First-principles data

amorphous SiO2 with 2.1 OSiMe3 and 2.1 OH per nm², etch step (*O)3Si(OSi(CH3)3) + HCl(g) → (*O)3SiCl + Si(CH3)3(OH)(g) (HCl replacing OSi(CH3)3), at the Si that starts bonded to O at 1.59, O at 1.61, O at 1.65 and O at 1.65 Å, whose 1.59 Å bond breaks, 1.45 nm² cell
functional: HSE06-D3(BJ)//r2SCAN+rVV10 with a CCSD(T) cluster correction
remark: not checked against measurements; one patch of a glass that a learned potential made; one site of one small amorphous model
ΔE_ads prior to reaction (< 0 when bound): -0.39 eV
reaction energy from separated reactants to separated products: 0.75 eV
reaction energy ΔEr (free reactants to adsorbed products, desorption excluded): 0.27 eV
desorption energy of the gas-phase product: 0.48 eV

dimer-reconstructed Si(100)-(2×1) surface with each dimer atom capped by one Cl, etch step (*Si)2(*SiCl)SiCl + Cl(g) → (*Si)(*SiCl)SiCl2 + *Si• (Cl• breaking the Si-Si back bond), periodic surface cell, 1.18 nm² in area
functional: HSE06-D3(BJ)//r2SCAN+rVV10 with a CCSD(T) cluster correction
remark: not checked against measurements; without the halogen atom's spin-orbit coupling
ΔE_ads before reaction (negative if bound): -0.11 eV
ΔE_rxn (separated reactants → product): -1.16 eV

H-covered Si₀.₅Ge₀.₅(100) surface (2×1, 1 H on each dimer atom), etch step (*Ge)2(*SiH)Ge• + SF4(g) → (*Ge)2(*SiH)GeF + SF3(g) (the dangling bond taking F from SF4), simulation box with 1.22 nm² in-plane area
functional: HSE06-D3(BJ)//r2SCAN+rVV10
remark: not checked against measurements; one random arrangement of the alloy
ΔE_ads prior to reaction (< 0 when bound): -0.37 eV

β-Si3N4(0001) with 6.0 NH2 and 6.0 NH per nm², reaction N-H* + P(NMe2)3 → N-P(NMe2)2* + HNMe2 (first ligand exchange), 1.50 nm² cell
functional: rev-vdW-DF2//r2SCAN+rVV10
remark: not checked against measurements
ΔE_ads of the pre-reaction complex (negative when bound): -0.58 eV
reaction energy from separated reactants to separated products: -0.40 eV
energy of reaction with all products still adsorbed, relative to the isolated reactants: -0.79 eV
desorption energy of the gas-phase product: 0.39 eV

clean germanium (001) surface with a 2×1 reconstruction, reaction GeH3C4H9(g) → GeH2C4H9* + H* (dissociative adsorption) at neighbouring atoms of two dimers in one row (bare Ge and bare Ge), slab model with a 2.56 nm² lateral cell
functional: r2SCAN+rVV10
remark: not checked against measurements
adsorption energy of the reactant before it reacts (negative values mean binding): -0.71 eV

otherwise clean InP(110), reaction AsH2C(CH3)3(g) + Cl* → AsHC(CH3)3* + HCl(g) (exchange with a surface group; the molecule's H atom bonds to the surface group's Cl atom, and the rest of the molecule stays on the surface) at a surface In atom, a neighbouring P bears H, 1.47 nm² cell
functional: ωB97M-V//r2SCAN+rVV10
remark: not checked against measurements
adsorption energy of the reactant before it reacts (negative values mean binding): -1.10 eV
reaction energy from separated reactants to separated products: 0.71 eV

fluorinated α-Al₂O₃ (0001) surface with an F coverage of 10.2 nm⁻², ligand transfer F* + HI → I* + HF, which hands I to a top Al atom (originally bonded to 2 O and 2 F), periodic surface cell, 1.37 nm² in area
functional: r2SCAN+rVV10
remark: not checked against measurements; the starting site has a lower form
ΔE_ads before reaction (negative if bound): -0.34 eV
reaction energy from the separated reactants to the separated products: 0.28 eV
energy of the adsorbed products relative to the separated reactants, before desorption: 0.04 eV
product desorption energy: 0.24 eV

hydroxylated m-HfO₂(-111) with 2.3 terminal and 2.3 bridging OH groups per nm², reaction O-H* + VOCl3 → O-VOCl2* + HCl (first ligand exchange), slab model with a 1.31 nm² lateral cell
functional: ωB97M-V//r2SCAN+rVV10
remark: not checked against measurements
adsorption energy of the reactant before it reacts (negative values mean binding): -1.75 eV
reaction energy from separated reactants to separated products: -1.19 eV
overall reaction energy at the best site found, separated reactants to separated products: -1.83 eV